Ti3SiC [Cmcm] / optPBE-vdW / electronic DOS in a window of about ±0.2 eV centered on the Fermi energy: 0.653 states/eV per atom
ZrNb2Ti3Ge2Si [Amm2], +2.4% biaxial strain in the (010) plane / DFT (PBEsol) / electronic DOS in a window of about ±0.2 eV centered on the Fermi energy: 0.350 states/eV per atom / E(ε) − E(0): 16.58 meV/atom / average in-plane stress (tensile positive): 6.545 GPa